First-principles data

surface reaction CH2C(O)CHC(CH2)O* + O* ⟶ CH2C(O)CHC(CH)O* + OH* on the Ir(100) slab by rev-vdW-DF2 => r(C···H) of the scissile bond in the transition structure 1.53 angstrom, r(H···O) of the newly forming bond in the transition structure 1.17 angstrom, rigid-slab imaginary frequency at the first-order saddle point, given as a positive number 1253 cm^-1, Q_ads^TS (Bader, net) -1.54 e, E_ZPE(TS) − E_ZPE(IS) -0.17 eV
loss of H from Rh(acac)(CO)2* to give Rh(CH3C(O)CHC(CH2)O)(CO)2* and H* on Rh(211) precovered by Al at 5.6 per nm², 1.78 nm² cell, acac: acetylacetonate by rev-vdW-DF2 => r(C···H) of the scissile bond in the transition structure 1.63 angstrom, rigid-slab imaginary frequency at the first-order saddle point, given as a positive number 879 cm^-1, Q_ads^TS (Bader, net) -2.21 e, E_ZPE(TS) − E_ZPE(IS) -0.19 eV
bond scission in CHCHCHC* yielding CCHCHC* + H* on hexagonal MoSi2(10-11) terminated by Si atoms by rev-vdW-DF2 (remark: the surface itself rearranges; a much lower path may exist) => r(C···H) of the scissile bond in the transition structure 1.44 angstrom, rigid-slab imaginary frequency at the first-order saddle point, given as a positive number 789 cm^-1, Q_ads^TS (Bader, net) -2.84 e, E_ZPE(TS) − E_ZPE(IS) -0.18 eV
the reaction Ni(Me-amd)2* → Ni(CH3NC(CH3)NCH2)(Me-amd)* + H* on Ni/Si-terminated NiSi(111) precovered with 1.3 Me-amd per nm², 1.54 nm² cell, Me-amd: N,N'-dimethylacetamidinate by rev-vdW-DF2 => r(C···H) of the scissile bond in the transition structure 1.63 angstrom, rigid-slab imaginary frequency at the first-order saddle point, given as a positive number 883 cm^-1, Q_ads^TS (Bader, net) -1.66 e, E_ZPE(TS) − E_ZPE(IS) -0.16 eV
the reaction CH3CH(CH3)OH* → CH3C(CH3)OH* + H* on Ru(0001) precovered with 9.8 O per nm², 1.02 nm² cell by rev-vdW-DF2 (remark: the barrier may be too high, as the path starts above the reactants' lowest state; the barrier may be too low, as DFT didn't follow the whole path) => r(C···H) of the scissile bond in the transition structure 1.72 angstrom, rigid-slab imaginary frequency at the first-order saddle point, given as a positive number 575 cm^-1, Q_ads^TS (Bader, net) 0.30 e, E_ZPE(TS) − E_ZPE(IS) -0.21 eV
dissociation of adsorbed Ti(CH3)2 into adsorbed Ti(CH2)(CH3) and H on the Si/Ti-terminated Ti5Si3(0001) surface by rev-vdW-DF2 (remark: the program warned about an electronic state) => r(C···H) of the scissile bond in the transition structure 1.58 angstrom, rigid-slab imaginary frequency at the first-order saddle point, given as a positive number 1166 cm^-1, Q_ads^TS (Bader, net) -0.28 e, E_ZPE(TS) − E_ZPE(IS) -0.16 eV
CH3C(CH2)O(a) → CH3C(CH)O(a) + H(a) on the Pt(111) facet by rev-vdW-DF2 => r(C···H) of the scissile bond in the transition structure 1.52 angstrom, rigid-slab imaginary frequency at the first-order saddle point, given as a positive number 742 cm^-1, Q_ads^TS (Bader, net) -0.09 e, E_ZPE(TS) − E_ZPE(IS) -0.13 eV
reaction Cu(Me-amd)* → Cu(CH3NC(CH3)NCH2)* + H* on Al-terminated θ-CuAl2(001) precovered with 6.8 CH3 per nm², 1.46 nm² cell, Me-amd: N,N'-dimethylacetamidinate by rev-vdW-DF2 (remark: the surface itself rearranges; the layer rearranges into a higher form than its reference, and a lower one may exist) => r(C···H) of the scissile bond in the transition structure 1.87 angstrom, rigid-slab imaginary frequency at the first-order saddle point, given as a positive number 725 cm^-1, Q_ads^TS (Bader, net) -1.58 e, E_ZPE(TS) − E_ZPE(IS) -0.21 eV
surface reaction CH3C(O)2CHC(CH2)O* + O* ⟶ CH3C(O)2CC(CH2)O* + OH* on the Mo(111) slab by rev-vdW-DF2 => r(C···H) of the scissile bond in the transition structure 1.44 angstrom, r(H···O) of the newly forming bond in the transition structure 1.27 angstrom, rigid-slab imaginary frequency at the first-order saddle point, given as a positive number 1418 cm^-1, Q_ads^TS (Bader, net) -3.15 e, E_ZPE(TS) − E_ZPE(IS) -0.17 eV